First-principles data

PET-OMat-S (machine-learned potential) run on VCr2SeSTe4, 2D form (remark: not the ground state) finished: ΔE_mix vs. isostructural 2D VCr2Se2Te4 and 2D VCr2S2Te4 = 0.370 meV atom⁻¹